Simulation summary

formula & theory & remark & result \\
\hline
the reaction SiF3CH3* → SiF2CH3* + F* on Ni-terminated δ-Ni2Si(100) (axes b < a < c) & rev-vdW-DF2 & the saddle is mainly another motion than the bond's breaking & silicon-fluorine distance in the activated complex (bond being broken) 1.73 angstrom; abs(ν$_{imag}$) at the TS, rigid slab 17 cm-1; net adsorbate charge at the transition state from Bader analysis -0.41 e; zero-point energy contribution to the forward activation barrier -0.04 eV \\
reaction of adsorbed Si$_{2}$H$_{6}$ with adsorbed Cl to form adsorbed SiH$_{3}$SiH$_{2}$ and adsorbed HCl on the Si-terminated (10-12) facet of TaSi$_{2}$ & optB88-vdW//rev-vdW-DF2 & not checked against measurements; an adsorbate has partly split & ΔE$_{r}$ (each adsorbed species calculated separately) 1.12 eV \\